Formula & Space group & Case & Theory & Result \\
\hline
CoFeAs & P4/nmm & - & PET-OMat-S (machine-learned potential) & formation energy from the elements -0.12 eV atom⁻¹ \\
ordered Cd0.375Hg0.625O & P1, triclinic & at p = 4 GPa & rev-vdW-DF2 & cell volume per atom 14.3 Å³ per atom \\